Calculated properties

Si_{Ti} in titanium nitride (TiN) (1-in-27 replacement) was studied in SevenNet-l3i5 (machine-learned potential), where its substitutional energy equals 3.48 eV.
Within r²SCAN+D3(BJ), a vanadium-on-Ta substitution (4-fold site) in Ta2W2S7Te (P1) (1-in-4 replacement) is found to have a substitutional energy of 0.37 eV.
Within vdW-DF-C09, PtIn5 (I4/mcm) (remark: doubtful: it includes the strain energy of another functional's geometry) is found to have a formation enthalpy of -0.17 eV per atom.
In experiments on TaSe2 (P63/mmc), a = 3.46, c = 25.188 Å (4Hb). Within r²SCAN+D3(BJ), 4H(b)-tantalum diselenide is found to have a lattice parameter a of 3.466 angstrom and a unit-cell edge length c of 25.18 angstrom.
Te_{Se} (4-fold site) in rhodium indium selenide Rh4InSe8 (I-4m2) (1-in-16 replacement) was studied in DFT (PBEsol) (remark: doubtful: the cell isn't fully relaxed), where its substitutional energy equals 0.28 eV.
Within AM05, the La-Y-Ga compound La2YGa6 (R-3m) (remark: doubtful: it includes the strain energy of another functional's geometry) is found to have a LaGa2–YGa2 mixing energy (P6/mmm endmembers as reference) of 8.981 meV per atom.
Hf2Pd9Sn (P4/mmm) was studied in HSE06 hybrid DFT, where its D(E) averaged from about 0.4 eV below to about 0.4 eV above E_F equals 0.129 states/eV per atom.
Within rigid-ion Morse (force field), the magnesium nickel oxide Mg3NiO4 (Cmmm) is found to have a bulk modulus B_0 of 174 GPa.
Neutral v_{Ga} in Nb-Zn-Ga compound NbZn2Ga (P4/mmm) (32-atom host supercell, chemical potentials taken from the elemental phases) was studied in DFT (PBEsol) (remark: doubtful), where its formation enthalpy equals 2.11 eV.
the Ti-In-Al compound Ti5In4Al (P4/mmm) was studied in DFT (PBEsol), where its D(E) averaged from about 0.2 eV below to about 0.2 eV above E_F equals 0.871 states/eV per atom.
Within DFT (PBEsol), neutral v_{Al} (next to 1 As and 3 Sb) in In2Al2AsSb3 (P3m1) (32-atom host supercell, chemical potentials taken from the elemental phases) (remark: doubtful) is found to have a formation enthalpy of 2.42 eV.
A neutral C interstitial in Y2AuIn8 (P4/mmm) (33-atom cell) was studied in r2SCAN meta-GGA, where its maximum host-atom displacement Δr_max equals 0.096 angstrom.